Calculated properties

* crystalline ScCo (B2) at Co-richness level 0.2: our DFT code (PBE, five facets) percentage of exposed {100} facets 76.4 %, avg. workfunction 3.30 eV, average surface stress f 0.268 N/m
* crystalline AuIn2 (C1) at In-richness level 0.25: VASP (PBEsol) percentage of exposed {100} facets 6.60 %, fraction of the surface made up of the dominant crystal faces 71.2 %, work-function variation 90 meV, average surface stress f 1.19 N/m